DFT results

formula, space group, system, theory, remark, result
(110)-oriented Ti5WRu4 surface, P4/mmm, 8.6 Å film, DFT-r2SCAN, -, density of states within about 0.2 eV of the Fermi level 0.833 states/eV per atom
Hf4CoAg, P4/mmm, "(101) surface, 9.1 Å film", DFT-r2SCAN, -, net magnetic moment 0.1 μB per atom
Sc4ZrO, P-1, "neutral missing scandium atom (14-fold site), 36-atom cell", HSE12, -, density of states within about 0.4 eV of the Fermi level 0.634 states/eV per atom
W3MoS4Se2Te2, P3m1, -, r²SCAN-L, -, theoretical gap between filled and empty levels 0.020 eV
MgFe6P4, P-6m2, "oxygen at the phosphorus position (6-fold site), 1 in 12", DFT-r2SCAN, "doubtful: the cells may be in different spin or electronic states, so their differences needn't come from the stated change", density of states within about 0.4 eV of the Fermi level 0.571 states/eV per atom; net spin moment of the cell 23.79 μB; largest spin moment on one atom 2.688 μB
Pt5Ni2Si, Pbam, "neutral Si-on-Ni antisite, 32-atom cell", DFT-PBEsol, -, density of states within about 0.4 eV of the Fermi level 1.015 states/eV per atom; spin polarisation near the Fermi level -4.86 %; net spin moment of the cell 1.014 μB; largest spin moment on one atom 0.185 μB
(100)-oriented Ag2SbS3 surface, Imm2, 9.2 Å film, DFT-r2SCAN, "doubtful: the cells may differ in a second way, such as a distortion that only some of them made, so their differences needn't come from the stated change", surface energy 0.2 J/m²
ScAsS, P4/nmm, "(100) surface, 9.1 Å film", DFT-HSE06, -, theoretical band gap 0.0 eV